According to revPBE, a sheet of WSeTe (remark: doubtful) has an electron affinity (EA) of 3.74 eV.